crystal  symmetry  method  volume [Å³/atom]
ZnY3N  P4/mmm  r²SCAN  21.0